Simulation summary

a-IZO (In:Zn = 61:39); r2SCAN+rVV10 (remark: a learned potential made the glass; this method failed its lab check; its conductivities tend to be low); thermal conductivity at 300 K from Allen-Feldman theory 0.788 W m-1 K-1; thermal diffusivity (300 K) 0.306 mm²/s
amorphous Y-doped Al₂O₃ (18 cation % Y); r2SCAN+rVV10 (remark: a learned potential made the glass; this method failed its lab check; its conductivities tend to be low); thermal conductivity at 300 K from Allen-Feldman theory 1.23 W m-1 K-1; thermal diffusivity (300 K) 0.511 mm²/s
amorphous gallium indium silicon zinc oxide (Ga₀.₂₉In₀.₂₉Si₀.₂₉Zn₀.₁₃O₁.₅₈); r2SCAN+rVV10 (remark: a learned potential made the glass; this method failed its lab check; its conductivities tend to be low); thermal conductivity at 300 K from Allen-Feldman theory 0.687 W m-1 K-1; thermal diffusivity (300 K) 0.294 mm²/s
a-Si₂₅.₂La₁₃O₄₅.₈N₁₆.₁; r2SCAN+rVV10 (remark: a learned potential made the glass; this method failed its lab check; its conductivities tend to be low); thermal conductivity at 300 K from Allen-Feldman theory 0.683 W m-1 K-1; thermal diffusivity (300 K) 0.347 mm²/s
a-Si₂₅.₉Mg₁₀.₉Ca₃.₆O₄₅.₈N₁₃.₇; r2SCAN+rVV10 (remark: a learned potential made the glass; this method failed its lab check; its conductivities tend to be low); thermal conductivity at 300 K from Allen-Feldman theory 1.04 W m-1 K-1; thermal diffusivity (300 K) 0.492 mm²/s
a-Si₃₂.₂Mg₁₁.₉O₁₅.₁N₄₀.₈; r2SCAN+rVV10 (remark: a learned potential made the glass; this method failed its lab check; its conductivities tend to be low); thermal conductivity at 300 K from Allen-Feldman theory 1.31 W m-1 K-1; thermal diffusivity (300 K) 0.599 mm²/s
a-Si-C-O (17 at.% C and 8 at.% O, balance Si, 2.451 g/cc); r2SCAN+rVV10 (remark: a learned potential made the glass; this method failed its lab check; its conductivities tend to be low); thermal conductivity at 300 K from Allen-Feldman theory 0.741 W m-1 K-1; thermal diffusivity (300 K) 0.408 mm²/s
a-Se-Ge-Si-P (16 at.% Ge, 11 at.% Si and 6 at.% P, balance Se); r2SCAN+rVV10 (remark: a learned potential made the glass; this method failed its lab check; its conductivities tend to be low); thermal conductivity at 300 K from Allen-Feldman theory 0.129 W m-1 K-1; thermal diffusivity (300 K) 0.106 mm²/s
a-Se-Sb-Ge-S (30 at.% Sb, 7 at.% Ge and 7 at.% S, balance Se); r2SCAN+rVV10 (remark: a learned potential made the glass; this method failed its lab check; its conductivities tend to be low); thermal conductivity at 300 K from Allen-Feldman theory 0.161 W m-1 K-1; thermal diffusivity (300 K) 0.120 mm²/s
amorphous titanium niobium oxide (Ti₀.₇Nb₀.₃O₂.₁₅); r2SCAN+rVV10 (remark: a learned potential made the glass; this method failed its lab check; its conductivities tend to be low); thermal conductivity at 300 K from Allen-Feldman theory 0.984 W m-1 K-1; thermal diffusivity (300 K) 0.407 mm²/s
a-C-H-Si-O (13 at.% H, 11 at.% Si and 7 at.% O, balance C, 2.649 g/cc); r2SCAN+rVV10 (remark: a learned potential made the glass; this method failed its lab check; its conductivities tend to be low); thermal conductivity at 300 K from Allen-Feldman theory 1.35 W m-1 K-1; thermal diffusivity (300 K) 0.668 mm²/s
amorphous Ge7S55Te38; r2SCAN+rVV10 (remark: a learned potential made the glass; this method failed its lab check; its conductivities tend to be low); thermal conductivity at 300 K from Allen-Feldman theory 0.144 W m-1 K-1; thermal diffusivity (300 K) 0.112 mm²/s
a-Si₃₀.₂La₁₁.₈O₁₈N₄₀; r2SCAN+rVV10 (remark: a learned potential made the glass; this method failed its lab check; its conductivities tend to be low); thermal conductivity at 300 K from Allen-Feldman theory 0.805 W m-1 K-1; thermal diffusivity (300 K) 0.407 mm²/s
amorphous niobium titanium silicon oxide (Nb₀.₄₇Ti₀.₃₈Si₀.₁₅O₂.₂₃₅); r2SCAN+rVV10 (remark: a learned potential made the glass; this method failed its lab check; its conductivities tend to be low); thermal conductivity at 300 K from Allen-Feldman theory 0.843 W m-1 K-1; thermal diffusivity (300 K) 0.387 mm²/s
amorphous zinc gallium tin oxide (Zn₀.₄₆Ga₀.₃₂Sn₀.₂₂O₁.₃₈); r2SCAN+rVV10 (remark: a learned potential made the glass; this method failed its lab check; its conductivities tend to be low); thermal conductivity at 300 K from Allen-Feldman theory 0.824 W m-1 K-1; thermal diffusivity (300 K) 0.312 mm²/s
amorphous silicon aluminum yttrium oxide (Si₀.₆₈Al₀.₂₁Y₀.₁₁O₁.₈₄); r2SCAN+rVV10 (remark: a learned potential made the glass; this method failed its lab check; its conductivities tend to be low); thermal conductivity at 300 K from Allen-Feldman theory 0.903 W m-1 K-1; thermal diffusivity (300 K) 0.486 mm²/s